Simulation summary

formula	symmetry	method	bulk modulus B [GPa]
AlAg	P4/mmm	PET-OMAD-S (machine-learned potential)	98
Ca3Cu2FeO6	P4/mmm	PET-OMat-S (machine-learned potential)	111
Cu3Au-type TaIr3	-	PET-MAD-S 1.6 (machine-learned potential)	273
HgSbTe2	P-6m2	SevenNet-0 (machine-learned potential)	31